Simulation summary

## AsBa4OP (Cmcm, orthorhombic), hole transport
r2SCAN+SOC results
remark: The undoped crystal's own electrons and holes change the coefficient by 10 μV/K or more up to 10¹⁸ per cm³ at 900 K, and the second set's often at heavier doping and lower temperature too. Those values hang on the gap, and on giving electrons and holes the same relaxation time. r2SCAN usually makes a gap too narrow. HSE06 gives these bands a gap of 1.19 eV
Seebeck coefficient at 300 K and a carrier concentration of 1e+18 cm⁻³: 424 μV/K
Seebeck coefficient at 300 K and a carrier concentration of 1e+19 cm⁻³: 240 μV/K
Seebeck coefficient at 300 K and a carrier concentration of 1e+20 cm⁻³: 130 μV/K
Seebeck coefficient at 300 K and a carrier concentration of 1e+21 cm⁻³: 70 μV/K

## ordered ZnSiAs1.5P0.5 (C2, monoclinic)
r2SCAN meta-GGA results
powder d_eff: 64.9 pm/V
max. d_SHG (all polarizations parallel): 92.2 pm/V
Miller's delta: 0.074 pm/V

## AsBeGeP (Cc, monoclinic)
r2SCAN meta-GGA results
highest linear electro-optical (Pockels) coefficient: 1.52 pm/V
(n³r)_max: 52.2 pm/V
max. EO figure of merit n³r/εr (εr parallel to the field): 4.51 pm/V

## Cu2La2O2SeTe (P4mm, tetragonal)
r2SCAN+SOC results
intrinsic electrical conductivity divided by the relaxation time at 900 K: 0.00054 ×10¹⁸ per Ω m s